Calculated properties

[PBEsol (on a learned potential's structures, which DFT didn't relax again where its forces were small, with any size correction from that potential's own relaxations)] LuBeAlO4 (Pnma), ion: Cu, by: interstitial, directions: 1: migration energy Em of Cu_i along the easiest route = 0.78 eV
[r2SCAN (on a learned potential's structures, which DFT didn't relax again where its forces were small, with any size correction from that potential's own relaxations)] HfZr2O6 (Pbca): migration energy Em of Cu_i along the easiest route = 1.77 eV